First-principles data

compound  symmetry  method  result  experiment
Fe5LuP3  Pnma, No. 62  DFT (r2SCAN)  closest Fe–P contact distance 2.27 Å; closest Lu–P contact distance 2.78 Å  -
ZnBaNa2Sb2  Pmc21, No. 26  r²SCAN+rVV10  average Bader volume of Na 11.3 Å3; average Bader volume of Ba 28.4 Å3; average Bader volume of Zn 20.9 Å3; average Bader volume of Sb 52.2 Å3  -
RhMoTi2  P4/mmm, No. 123  DFT (r2SCAN)  volume per atom 15.2 Å^3/atom  -
Mg3Au12In  P4/mmm  DFT (r2SCAN)  reflection dip wavelength λ_dip 490 nm; reflectance at the dip 55 %  -
GaPd6Ge  I-42m, No. 121  DFT (r2SCAN)  volume-normalized absorption cross section of a small nanosphere in water (400–700 nm) 16 μm²/μm³; volume-normalized absorption cross section of a small nanosphere in water (700–1350 nm) 3.8 μm²/μm³  -
Al10ZnO16  R3m, No. 160  DFT (r2SCAN)  conduction-band effective mass parallel to the ab plane 0.41 mₑ; electron effective mass along c 0.43 mₑ  -
PdCeTlSe3  P21/m, No. 11  r²SCAN+rVV10  unscreened Drude plasma energy 1.44 eV; minimum Drude plasma frequency over polarization directions 0.17 eV; lowest plasmon energy 13.35 eV; opaque-surface solar absorptance α_sol 68 %; daylight transmittance of a 10 nm film 49 %; width of the hyperbolic region 0.10 eV  -
Bi2AgSr  P4/nmm, No. 129  r²SCAN+rVV10  density of electronic states at εF 0.54 per eV per atom  -
Cs2EuBr4  I4/mmm  r²SCAN+rVV10  volume per atom 43.5 Å^3/atom  -
AuBaGe  P63/mmc, No. 194  DFT (r2SCAN)  plasma frequency 4.33 eV; Fermi velocity vF (rms) 5.16 ×10⁵ m/s; resistivity–mean free path product (ρλ) 16.3 ×10⁻¹⁶ Ω m²; lowest plasma frequency ωp 1.61 eV; maximum plasma frequency 5.18 eV; figure of merit ρλ along the optimal transport axis 11.9 ×10⁻¹⁶ Ω m²  -
La2Zn4Ga3Sn  P-4m2  DFT (r2SCAN)  interband ε2 at 3 eV 19; interband ε2 at 5 eV 7.5  -
Li4Pa3ZrSe8  R-3m  DFT (r2SCAN)  heat of formation -1.51 eV/atom  -
ZrTi2CuN  P4/mmm  DFT (r2SCAN)  Zr 4d contribution to N(EF) in states per eV per Zr atom 0.54; Ti 3d contribution to N(EF) in states per eV per Ti atom 0.80; Cu 3d contribution to N(EF) in states per eV per Cu atom 0.12; N 2p contribution to N(EF) in states per eV per N atom 0.030  -
Ca4Mn3O15B3C  P63, No. 173  r²SCAN+U shifted to the HSE06 gap  n(0) 1.83; optical dielectric constant 3.35; RI at 589 nm 1.87; birefringence Δn at long wavelengths 0.038; birefringence (λ = 589 nm) 0.045; V-number 27  refractive index 2.02 (gaudefroyite, at 589 nm, along c)
InHfCo2  Fm-3m, No. 225  DFT (r2SCAN)  volume per atom 15.3 Å^3/atom  -
Zn2MgCuS4  I-42m, No. 121  DFT (r2SCAN)  S-site Vzz -3.79 ×10²¹ V/m²; EFG asymmetry parameter η at the S site 0.11; magnitude of CQ(S) 6.36 MHz; S NQR frequency ν_NQR (highest line) 3.19 MHz  -